DFT results

Formula & Symmetry & Case & Functional & Remark & Result \\
\hline
Rb2CdCl2Br2 & I4/mmm & neutral Rb vacancy, 35-atom cell & N12 & - & net μ$_{spin}$ per cell 0.999 μ_B; largest on-site spin moment 0.123 μ_B \\
Ge$_{2}$N$_{2}$O & Cmc2$_{1}$, #36 & In at the Ge position ($\mathrm{In_{Ge}}$), 1 in 16 & AM05 & - & net μ$_{spin}$ per cell 0.997 μ_B; largest on-site spin moment 0.185 μ_B \\
Rb$_{2}$NaMnF$_{6}$ & I4/mmm, #139 & Ni at the Mn position ($\mathrm{Ni_{Mn}}$), 1 in 4 & DD-RSH-CAM & - & net μ$_{spin}$ per cell 13 μ_B; largest on-site spin moment 3.562 μ_B \\
Mg$_{5}$CuO$_{6}$ & C2/m, #12 & Au at the Cu position ($\mathrm{Au_{Cu}}$), 1 in 4 & PBEsol+U & doubtful: a missing or small moment may come from starting with too little spin, or none & net μ$_{spin}$ per cell 2 μ_B \\
Cd$_{2}$ZnSSe$_{2}$ & Pm, #6 & neutral vacancy on the Cd sublattice ($\mathrm{V_{Cd}}$) (site 1 of 4), 48-atom cell & r2SCAN meta-GGA & doubtful: the moment doesn't fit the electron count, so bands are partly filled on this k-mesh & net μ$_{spin}$ per cell 1.455 μ_B; largest on-site spin moment 0.220 μ_B \\
Ca$_{2}$NH & Fd-3m, #227 & neutral vacancy on the N sublattice ($\mathrm{V_{N}}$), 32-atom cell & PBEsol0 & doubtful & net μ$_{spin}$ per cell 0.500 μ_B; largest on-site spin moment 0.021 μ_B \\
Pb$_{2}$TiSnO$_{6}$ & R3, #146 & Al at the Pb position ($\mathrm{Al_{Pb}}$) (site 2 of 2), 1 in 8 & DFT (PBEsol) & doubtful: it relaxed to a cell whose proportions differ from the given one's by over 8% & net μ$_{spin}$ per cell 1 μ_B; largest on-site spin moment 0.172 μ_B \\
6H-SiC & - & Nb at the Si position ($\mathrm{Nb_{Si}}$) (site 2 of 3), 1 in 24 & r2SCAN+D3(BJ)-ATM & - & net μ$_{spin}$ per cell 0.938 μ_B; largest on-site spin moment 0.412 μ_B \\
Fe$_{2}$TlSnO$_{6}$ & R3, #146 & Ru at the Fe position ($\mathrm{Ru_{Fe}}$) (site 2 of 2), 1 in 8 & HSE06 hybrid DFT & doubtful & net μ$_{spin}$ per cell 4.004 μ_B; largest on-site spin moment 4.140 μ_B \\
ZnO2 & Pa-3 & As substituting for O, 1 in 32 & r2SCAN+D4 & - & net μ$_{spin}$ per cell 1 μ_B; largest on-site spin moment 0.117 μ_B \\
Rb$_{2}$KRhCl$_{6}$ & P-3m1, #164 & neutral H interstitial ($\mathrm{H_{i}}$), 30-atom cell & HLE16 & - & net μ$_{spin}$ per cell 1 μ_B; largest on-site spin moment 0.802 μ_B \\
chalcocyanite (CuSO$_{4}$) & - & neutral vacancy on the Cu sublattice ($\mathrm{V_{Cu}}$), 48-atom cell & r2SCAN meta-GGA & not the ground state & net μ$_{spin}$ per cell 8.987 μ_B; largest on-site spin moment 0.880 μ_B \\
SrZnO$_{2}$ & P3$_{1}$21, #152 & P at the O position ($\mathrm{P_{O}}$), 1 in 18 & r2SCAN+D3(BJ)-ATM & - & net μ$_{spin}$ per cell 1 μ_B; largest on-site spin moment 0.373 μ_B \\
Th$_{2}$N$_{2}$S & P-3m1, #164 & As at the S position ($\mathrm{As_{S}}$), 1 in 6 & DFT (PBEsol) & doubtful & net μ$_{spin}$ per cell 0.476 μ_B; largest on-site spin moment 0.160 μ_B \\
Ta$_{2}$O$_{5}$ & Cmmm, #65 & Y at the Ta position ($\mathrm{Y_{Ta}}$), 1 in 8 & PBEsol+SOC & doubtful: the moment doesn't fit the electron count, so bands are partly filled on this k-mesh & net μ$_{spin}$ per cell 0.933 μ_B; largest on-site spin moment 0.191 μ_B; maximum on-site orbital magnetic moment (absolute value) 0.002 μ_B \\
RbCrS$_{2}$O$_{8}$ & P-3, #147 & P at the O position ($\mathrm{P_{O}}$) (4-fold site), 1 in 24 & DFT (PBEsol) & doubtful: the run may have ended in a false, metastable or unconverged electronic or spin state & net μ$_{spin}$ per cell 10 μ_B \\
Ba$_{4}$SrAu$_{2}$O$_{8}$ & I4/mmm, #139 & La at the Ba position ($\mathrm{La_{Ba}}$), 1 in 12 & r2SCAN meta-GGA & doubtful: the moment doesn't fit the electron count, so bands are partly filled on this k-mesh & net μ$_{spin}$ per cell 0.556 μ_B; largest on-site spin moment 0.123 μ_B \\
Na$_{4}$AgI$_{5}$ & R-3m, #166 & neutral vacancy on the I sublattice ($\mathrm{V_{I}}$) (site 1 of 3), 30-atom cell & r2SCAN+rVV10 & - & net μ$_{spin}$ per cell 1 μ_B; largest on-site spin moment 0.031 μ_B \\
Cd$_{5}$HgTe$_{6}$ & R3, #146 & neutral vacancy on the Cd sublattice ($\mathrm{V_{Cd}}$) (site 1 of 3), 24-atom cell & r2SCAN meta-GGA & doubtful: the moment doesn't fit the electron count, so bands are partly filled on this k-mesh & net μ$_{spin}$ per cell 1.18 μ_B; largest on-site spin moment 0.157 μ_B \\
Sr2SnO4 & Cmce & Cu substituting for Sn, 1 in 4 & vdW-DF-C09 & - & net μ$_{spin}$ per cell 1 μ_B; largest on-site spin moment 0.383 μ_B \\
Mg$_{3}$N$_{2}$ & Ia-3, #206 & Mn at the Mg position ($\mathrm{Mn_{Mg}}$), 1 in 24 & DFT-LDA & - & net μ$_{spin}$ per cell 5.001 μ_B; largest on-site spin moment 3.957 μ_B \\
Rb$_{2}$PtBr$_{2}$I$_{4}$ & I4/mmm, #139 & neutral Br self-interstitial ($\mathrm{Br_{i}}$), 36-atom cell & DFT (PBEsol) & doubtful: the moment doesn't fit the electron count, so bands are partly filled on this k-mesh & net μ$_{spin}$ per cell 0.897 μ_B; largest on-site spin moment 0.308 μ_B \\
eulytine (Bi$_{4}$Si$_{3}$O$_{12}$) & - & Ni at the Bi position ($\mathrm{Ni_{Bi}}$), 1 in 8 & MS-B86bl & doubtful: the moment doesn't fit the electron count, so bands are partly filled on this k-mesh & net μ$_{spin}$ per cell 2.852 μ_B; largest on-site spin moment 1.766 μ_B \\
CsCuZrSe$_{3}$ & Cmcm, #63 & Br at the Se position ($\mathrm{Br_{Se}}$) (6-fold site), 1 in 18 & r2SCAN meta-GGA & - & net μ$_{spin}$ per cell 1 μ_B; largest on-site spin moment 0.346 μ_B \\